With HSE06, we obtain for a substitutional Ni impurity at the Ga site (Ni<sub>Ga</sub>) in wurtzite GaN in No. 186 (most stable configuration of each charge state) (remark: it may have changed its form; not checked against measurements) a change in defect formation energy at -2% biaxial strain in the (001) plane for charge state -1, with the Fermi level at the VBM of -40 meV.
With RPBE-D3//r2SCAN+rVV10, we obtain for MoOCl<sub>4</sub> on amorphous HfO<sub>2</sub> with 6.7 OH/nm² (coverage 0.84 per nm², reacted: split into MoOCl3 (on O) and Cl (on Hf), 1 Mo-Cl bond opened) (remark: not checked against measurements; one small patch, and a learned potential made the glass; other products may be lower) an adsorption energy with surface reaction, referenced to the gas-phase molecule (exothermic negative) of -1.92 eV.
Calculations on Si-doped In<sub>2</sub>O<sub>3</sub> (Ia-3, 9.5×10²⁰ cm⁻³, 3.12% of In sites substituted) (periodic neutral impurity centers of point group -3, first coordination shell of 6 O, pristine r2SCAN lattice vectors, non-SOC calculation) with TASK on r2SCAN geometries (remark: not checked against measurements; another form is close in energy, and other methods may prefer it) yield a v<sub>doped</sub>/v<sub>undoped</sub> (band velocity at the Fermi surface, supercell folding corrected) of 0.98, an unfolded spectral weight at the Fermi level of 97 %, a Si-derived fraction of the band at the Fermi level E<sub>F</sub> of 0.8 % and a percentage contribution of the replaced atom to the undoped band at the Fermi level of 1.7 %.
Calculations on (111) cleavage with Mg replacing Rh atoms at the fracture plane in Rh in No. 225 (Mg coverage 4.0 atoms nm⁻² or 1 per 4 primitive 1×1 cells of the plane, no net cell charge, cut through a 2.19 Å interlayer gap, Mg embedded in the bulk before separation) with r2SCAN yield a Mg Bader charge of 1.56 e, a minimum Mg-Rh distance of 2.687 Å and a dilation normal to the plane of the sheet of 0.06 Å.
Calculations on the reaction Fe(PMe3)* + PMe3(g) → Fe(PMe3)2* at a top Fe atom (originally bonded to 5 Cl) on FeCl<sub>2</sub> surface with (10-14) orientation (in-plane supercell area: 1.50 nm2) with RPBE//r2SCAN+rVV10 (remark: not checked against measurements; its electronic state is in doubt) yield a reaction energy for uptake of the ligand of 0.39 eV.
With ωB97M-V//r2SCAN+rVV10, we obtain for benzene adsorbed on a free monolayer of MoS2 (molecular adsorption, coverage 0.72 nm⁻²) (remark: not checked against measurements) an E<sub>ads</sub> (negative for stable adsorption) of -0.61 eV.
Calculations on Ge-Ge bond cleavage by H<sub>3</sub>PO<sub>4</sub> in the germanium cluster model Ge(GeH<sub>3</sub>)(OH)<sub>2</sub>-GeH<sub>3</sub> in water (associative pathway, 3 additional explicit waters, etchant concentration 1 mol/L) with ωB97M-V/SMD//B3LYP-D4 (remark: this method missed its lab check; ωB97M-V's barriers for Ge and SiGe are far above those from measured etch rates) yield an overall free-energy barrier ΔG‡ (25 °C, largest climb from the reactants or any earlier minimum) of 143.1 kJ mol⁻¹, a log10 k (Eyring, per bond, k in s⁻¹, 25 °C, 1 M etchant) of -12.3 and a base-10 logarithm of the second-order rate constant per bond in L/(mol·s) from the Eyring equation at 25 °C and infinite dilution of -12.3.
With PBE0-D3(BJ) on r2SCAN+rVV10 geometries, we obtain for one N2 molecule in amorphous SiO2 of low density (at one cell's lowest site, centred 3.26 Å from the nearest atom of the undisturbed glass, closest contact N to O 3.17 Å) (remark: not checked against measurements; the glass is a bond-switching model) an insertion energy (from the gas phase, negative when bound) of -0.30 eV.